First-principles data

FeSbSe [P21/c], P on Se's site, in the growth that favours it most
functional: r2SCAN with HSE06 band edges
E_form (EF at midgap): 0.23 eV

Sn₂ZnO₅ [Cmcm, #63], (1 1 0) slab, top layer 2 O, then O, from the bulk band edges
functional: HSE06
ionization potential (IP): 7.46 eV